{"compound": "adsorbed Sb cluster of size n = 6 on Ta(110)", "system": "unreacted with the surface", "method": "RPBE", "remark": "the same calculation in r2SCAN+rVV10 missed its lab check", "energy of the heaped or upright form less the flat-lying form [eV]": 4.40}
{"compound": "interstitial H in amorphous In-Ga-Zn oxide (In:Ga:Zn = 2:1:2)", "system": "mean over sites", "method": "HSE06", "remark": "a learned potential made the glass; not checked against measurements; leaves out levels buried in the valence band, so may be too shallow; some of its traps are shallow in r2SCAN, and may ionise in a larger cell", "filled Kohn-Sham defect level relative to the conduction band minimum (charge -1, as a hydroxyl beside two trapped electrons) [eV]": -0.69}
{"compound": "IrSi", "space_group": "Pnma", "system": "free-standing 0.59 nm diameter [001] nanowire, 12 atoms per repeat, as Ir6Si6", "method": "r2SCAN", "remark": "partly reconstructed from the ideal cut; magnetic here, unlike the bulk, perhaps spuriously; its moments gain little, and may vanish with more k-points", "DOS at E_F [states/(eV atom)]": 0.343}
{"compound": "SbOCl + Cl⁻ channel of DEA to gaseous SbOCl2", "method": "CCSD(T)//ωB97X-D3(BJ)", "remark": "not checked against measurements", "0 K thermochemical threshold energy [eV]": -1.98}
{"compound": "a-SiO2 with a surface Si-CH3 concentration of 4.1 × 10¹⁴ cm⁻²", "system": "etch step (*O)3Si(CH3) + HCl(g) → (*O)2SiCl(CH3) + *OH (HCl breaking the Si-O back bond), four-coordinate Si site, Si-O = 1.61/1.64/1.66 Å and Si-C = 1.84 Å in the initial state, 1.66 Å bond dissociates, 1.45 nm² periodic cell", "method": "HSE06-D3(BJ)//r2SCAN+rVV10 with a CCSD(T) cluster correction", "remark": "r2SCAN+rVV10 missed its lab check on barriers; may include the release of crowding strain; one patch of a glass that a learned potential made; one site of one small amorphous model", "activation energy from the adsorbed state [eV]": 1.59, "relative TS energy (separated reactants = 0) [eV]": 1.23, "ΔE‡_rev [eV]": 2.16}
{"compound": "non-crystalline In–Ga–Zn oxide with [In]:[Ga]:[Zn] = 2:1:1", "system": "O atom (bonded to 3 In and 1 Zn; 2.82 Å from the defect) at an O vacancy holding two H (charge 0; as two H on metals; the missing O was bonded to 1 In, 1 Ga and 2 Zn; nearest metals In at 1.9 Å, Ga at 2.0 Å, Zn at 2.1 Å, Zn at 2.2 Å and Zn at 3.6 Å)", "method": "r2SCAN", "remark": "such values missed their lab check; a learned potential made the glass", "¹⁷O NMR quadrupolar coupling parameter C_Q [MHz]": -2.04, "electric field gradient asymmetry parameter": 0.27}
{"compound": "transition state for O diffusion into Al/Co-terminated CoAl(110)", "system": "θ_O = 10.3 nm⁻² (7 atoms/cell), least-bound adatom between its lowest on-surface minimum and its lowest subsurface minimum at depth ≤ 2.15 Å, rest of the adlayer still adsorbed", "method": "rev-vdW-DF2", "remark": "magnetic, but relaxed without spin", "height of O relative to the top atomic plane of the clean surface [Å]": 0.45, "shortest O–Co distance [Å]": 1.78, "shortest O–Al distance [Å]": 1.79, "nearest-neighbor O–O distance between this atom and the rest of the layer [Å]": 2.38, "Bader effective charge of O [e]": -1.39}
{"compound": "cluster of 2 Sb atoms on a 1L h-BN sheet", "system": "lowest-energy structure found, unreacted with the surface", "method": "HSE06+D3(BJ)//r2SCAN+rVV10", "remark": "the same calculation in r2SCAN+rVV10 missed its lab check", "island binding energy per atom with respect to well-separated adatoms (> 0 if bound) [eV]": 1.38, "adatom detachment energy (one atom, final state an isolated adatom) [eV]": 2.76, "E_b = (E_slab + n E_atom − E_cluster/slab)/n [eV]": 1.63}